Computed values

* silicon vacancy close to the Si(001)/HfSiO4 interface, 0.4 Å into the Si from interface 1, the upper (001) face of Si against HfSiO4, at a site bonded to 2 O + 2 Si: TASK (remark: one site in one model; a metastable level in HSE06; includes a wider rearrangement of the stack; not converged with the cell's size; the same calculation in HSE06 missed its lab check) thermodynamic transition level ε(-1/-2) relative to the Si valence band maximum 0.72 eV
* a regular Si-Si bond with added N near the interface of SiO2 on Si(001) (model 2), 1.9 Å into the Si from interface 1: HSE06 (remark: one site in one model; the defect moves or rebonds away from this site; this method missed its lab check) thermodynamic transition level ε(+1/0) relative to the Si valence band maximum 0.88 eV
* silicon vacancy close to the Si(001)/Si4O5N2 interface, d_int = 3.4 Å (in Si, from interface #1): HISS (remark: one site in one model; a nearby site is lower; a lower state of another sort isn't counted; a broken-symmetry spin state; the same calculation in HSE06 missed its lab check) thermodynamic transition level ε(+1/0) relative to the Si valence band maximum 0.19 eV, thermodynamic transition level ε(0/-1) relative to the Si valence band maximum 1.08 eV